First-principles data

r2SCAN run on MgZnZrO4 (#74), (110)-oriented surface, half a layer of Zn termination above MgZrO4 finished: surface energy = 1.23 J/m2